According to PET-OMat-S (machine-learned potential), TiMo5Pt2 in P-4m2 has a formation energy of -0.24 eV per atom.
According to MACE-MPA-0+D3(BJ) (machine-learned potential), magnesium thioaluminate in No. 166 has a formation energy of -1.28 eV per atom.
At the r2SCAN level, ZrIrAgIn in No. 216 shows a formation energy of -0.43 eV per atom.
According to LDA, Ag2HgSiSTe3 in No. 8 has a formation energy of -0.13 eV per atom.
According to WC, LuSc3O6 in No. 148 (remark: doubtful: it includes the strain energy of another functional's geometry) has a formation energy of -3.65 eV per atom.
According to PBEsol+D3(BJ), Al3Au4Zn in No. 123 (remark: doubtful: it includes the strain energy of another functional's geometry) has a formation energy of -0.30 eV per atom.
According to PBEsol, ordered Mg0.5Cd0.5Se0.5S0.5 in No. 9 has a formation energy of -0.96 eV per atom.
According to PET-OMat-S (machine-learned potential), LiCaAs in No. 194 has a formation energy of -1.03 eV per atom.
According to PBEsol, ordered AlAs0.5Sb0.5 in No. 129 has a formation energy of 0.02 eV per atom.
At the r2SCAN level, ScAgHfS4 in No. 74 shows a formation energy of -1.65 eV per atom.
According to r2SCAN, Ti3Ir2Si3 in No. 189 has a formation energy of -0.78 eV per atom.
According to r2SCAN, CsRbKAt3 in No. 12 has a formation energy of -1.76 eV per atom.
At the HSE06 level, Al2BiSbO8 in No. 71 shows a formation energy of -1.89 eV per atom.
According to PBEsol, AgInSiTe4 in No. 82 has a formation energy of -0.15 eV per atom.
At the r2SCAN level, Pd4SiGe3 in Pmm2 shows a formation energy of 0.37 eV per atom.
According to r2SCAN, Ni2PtB3 in C2/m has a formation energy of -0.13 eV per atom.